Computed values

the orthorhombic IrCo$_{2}$Ni(110) surface in Pmmm, #47 (4.2 Å thick film) was studied in PW91 (remark: not the ground state), where its average DOS within approximately ±0.2 eV of the Fermi level equals 1.450 states/eV per atom, its spin polarisation of the electronic states near the Fermi level equals -50.69 % and its highest spin moment of any atom equals 1.848 μB. Within DFT-r2SCAN, Co replacing Si (next to 1 Si and 3 Sn) in trigonal Si$_{3}$CSn$_{2}$ in P3m1, #156 (substitution level 1/12) is found to have a substitutional energy of 1.08 eV. Within DFT-PBE, Sn substituting for In (site 2 of 2) in Sc2In2AlGaN6 in Pmm2 (1 in 4) is found to have a substitutional energy of 1.22 eV. the orthorhombic NiSi(100) surface in Pmmn, #59 (5.9 Å thick film) was studied in DFT-PBEsol, where its work function equals 4.96 eV. In the lab, NiSi (Pnma) shows a work function of 4.84 eV (approximate value). A neutral As vacancy in In2PAs in R3m (under +3% of biaxial strain in the (0001) plane ({111} on the underlying cubic axes), 28-atom cell, from the pure elements) was studied in revTPSS (remark: doubtful: it includes the strain energy of another functional's geometry), where its E$_{form}$ equals 2.78 eV. Within DFT (LDA), monoclinic PbSiO$_{3}$ in Cm, #8 is found to have a volumetric mass density of 6.802 g/cm^3, an average nearest-neighbor distance ⟨d$_{NN}$⟩ of 1.818 Å, an a of 14.13 Å, a lattice parameter b of 2.810 Å, a c of 7.052 Å and a β (conventional cell) of 98.88 deg. In experiments on PbSiO3 (phase not stated), the density is 6.49 g/cm³ (298 K). Within DFT-HSE06, a nanosheet of In$_{2}$Ga$_{2}$Te$_{2}$SeS is found to have an EA of 4.05 eV. the D023 HfAl$_{3}$(100) surface (5.9 Å thick film) was studied in DFT (LDA), where its E$_{surf}$ equals 1.97 J m-2. the tetragonal Bi$_{2}$NbVO$_{8}$(100) surface in I$\bar{4}$m2, #119 (3.7 Å thick film) was studied in DFT-r2SCAN, where its average nearest-neighbor distance ⟨d$_{NN}$⟩ equals 1.855 Å, its vertical distance between the film's topmost and bottommost nuclei equals 2.743 Å and its shortest nearest-neighbor distance equals 1.714 Å. Within DFT-HSE06, the tetragonal ThOSe(100) surface in P4/nmm, #129 (4.0 Å thick film) is found to have an EA of 2.84 eV. Within DFT-PBE, Co3NiFe8 in Pm-3m is found to have an average DOS within approximately ±0.4 eV of the Fermi level of 0.814 states/eV per atom, a spin polarisation of the electronic states near the Fermi level of -58.53 % and a highest spin moment of any atom of 2.792 μB. Within DFT-PBE, Pb replacing Ga in zinc-blende GaP (substitution level 1/16) is found to have an a of 5.561 Å, a mean distance between the dopant and its 4 nearest neighbours of 2.677 Å and a per-atom volume change ΔV/V$_{0}$ of 3.067 %. Within PBE+D3(BJ), a nanosheet of monoclinic SnNbVS$_{6}$ in Cm, #8 (1L) is found to have a magnetic moment per atom of 0.13 μ_B/atom. Within DFT-HSE06, a nanosheet of 4H-SnSe$_{2}$ in P6$_{3}$mc, #186 (2 ML) is found to have an ionization energy of 6.42 eV. Within MACE-MPA-0+D3(BJ) (machine-learned potential), the cubic ZnTe(110) surface in F$\bar{4}$3m, #216 (4.4 Å thick film) is found to have an E$_{surf}$ of 0.37 J m-2. In the lab, it shows a surface energy of 0.56 J/m² ((110) face, fracture energy, fracture experiments). Within optB88-vdW, monoclinic HfTiN$_{2}$Br$_{2}$ in P2$_{1}$/m, #11 (remark: doubtful) is found to have a harmonic mean of the directional hole effective masses of 0.535 m0. A neutral Ge vacancy in GeSb2Te4 in R3m (28-atom cell, from the pure elements) was studied in PET-OMat-S (machine-learned potential) (remark: doubtful: it includes the strain energy of another functional's geometry), where its E$_{form}$ equals 0.71 eV. The (11-20) surface of CuPt-ordered InGaSb2 in R3m (11.4 Å film) was studied in MACE-MPA-0 (machine-learned potential), where its E$_{surf}$ equals 0.41 J m-2. rhombohedral Pt$_{4}$BiSb$_{7}$ in R3, #146 was studied in SCAN, where its average DOS within approximately ±0.4 eV of the Fermi level equals 0.165 states/eV per atom. orthorhombic Ag$_{2}$CuSn in Pmn2$_{1}$, #31 was studied in SevenNet-0 (machine-learned potential), where its compression modulus equals 87 GPa. the half-Heusler LiInSn(110) surface in F$\bar{4}$3m, #216 (4.7 Å thick film) was studied in DFT-PBE, where its EA equals 3.12 eV. Within DFT-PBEsol, Si substituting for N (next to 1 Ge and 3 Zn) in ZnGeN2 in R3m (under -0.8% of biaxial strain in the (0001) plane (on the ordered crystal's own axes), 1 in 14) is found to have a total spin moment per cell of 1.03 μB and a highest spin moment of any atom of 0.164 μB. MnAs in Pnma was studied in DFT-PBE, where its average DOS within approximately ±0.2 eV of the Fermi level equals 0.553 states/eV per atom, its spin polarisation of the electronic states near the Fermi level equals -28.20 % and its highest spin moment of any atom equals 1.847 μB. When MnAs (NiAs type, P63/mmc) is measured, the ordered moment is 3.5 μB (powder, for Mn, 130 K, magnetic form factor extrapolated to zero scattering vector, neutron diffraction). Within DFT (LDA), orthorhombic CdHg$_{3}$S$_{2}$Te$_{2}$ in Cmm2, #35 is found to have a ΔE$_{f}$ of -0.25 eV per atom.